Calculated properties

Formula; System; Theory; Remark; Free-electron density normalized to the dopant density (n/N_dop)
Ta-doped β-Ga₂O₃ (C2/m, 2.5% of Ga sites substituted, 9.5×10²⁰ cm⁻³); periodically repeated neutral dopants, site with 6 O neighbors and point symmetry m, r2SCAN lattice constants of the pristine host, no SOC; LAK on r2SCAN geometries; "not checked against measurements; one dopant per cell can't show mixed charge states"; 1
Ti-substituted α-Ga₂O₃ (R-3c, 1.56% Ti on the Ga site, 6.5×10²⁰ cm⁻³); neutral dopants repeated periodically, r2SCAN lattice constants of the undoped host, site symmetry 1, SOC neglected; r²SCAN; "not checked against measurements; another form is close in energy, and other methods may prefer it; one dopant per cell can't show mixed charge states; dopant states pin the Fermi level, so the carrier count is an estimate"; 0.12
Zn2SnO4 (P4122) with Mo on 12.5% of the Zn sites (3.1×10²¹ cm⁻³); periodic array of neutral dopants, site beside 6 O, at the undoped r2SCAN lattice, no spin-orbit coupling; LAK on r2SCAN geometries; "not checked against measurements; one dopant per cell can't show mixed charge states"; 1
heavily bromine-doped In₂O₃ (Ia-3) with 4.17% oxygen-site substitution (1.9×10²¹ cm⁻³); periodically repeated neutral dopants, lattice constants fixed at the undoped r2SCAN values, no SOC; LAK on r2SCAN geometries; not checked against measurements; 1
α-Ga₂O₃ (R-3c) doped with Si on 3.12% of the Ga sites (1.3×10²¹ cm⁻³); periodically repeated neutral dopants, lattice constants fixed at the undoped r2SCAN values, no SOC; LAK on r2SCAN geometries; not checked against measurements; 1